Computed values

Crystal, Case, Functional, Remark, Result
the reaction CH3CH2NHCH3* → CH3CHNHCH3* + H* on Co/Si-terminated CoSi2(110), -, RPBE//rev-vdW-DF2, not checked against measurements, reaction energy with each species adsorbed separately 0.26 eV
Ta3N5 (amorphous), one H2 molecule, r2SCAN+rVV10, "not checked against measurements; a learned potential made the glass; for the intact gas, which may also react with the glass", "dissolution energy at the most favourable site (referenced to the free gas, negative for binding, 5-cell median) 0.19 eV; E_sol + ΔZPE (lowest-energy site, free-gas reference, negative if bound, median of 5 cells) 0.34 eV"